First-principles data

At the r2SCAN level, a neutral Mo vacancy (next to 4 Mo and 4 Ta) in Ta5Mo3 (Pmm2) (32-atom cell, Mo-rich) shows a ΔEf of 3.82 eV. According to HSE06, P_i[0] in BaPdP (P213) (24-atom cell, from the pure elements) (remark: doubtful: it includes the strain energy of another functional's geometry) has a ΔEf of 1.39 eV.